First-principles data

Q: What does r²SCAN+D3(BJ) give for MgCdZnSe2S (P1) (remark: doubtful: it includes the strain energy of another functional's geometry)?
A: The excess enthalpy over a mechanical mixture of Cm MgCdZnSe3 and Cm MgCdZnS3 is 0.038 meV/atom.